compound  case  functional  remark  O 1s core-level binding energy (CLBE, from the surface's pre-adsorption vacuum level, aligned to one measured peak) [eV]  O 1s relative binding energy (substrate line set to zero) [eV]
fluorinated ($\bar{1}$11) surface of monoclinic HfO$_{2}$ with 18.3 F atoms per nm²  O atom (bonded to C, and to Hf of the surface) of intact adsorbed W(CO)6, surface concentration Γ = 0.76 nm⁻²  HSE06 ΔSCF on r2SCAN+rVV10 geometries  its lab check passed, but had no case like this; the surface is metastable, as it has a lower form; a bond of the surface opens  539.67  1.72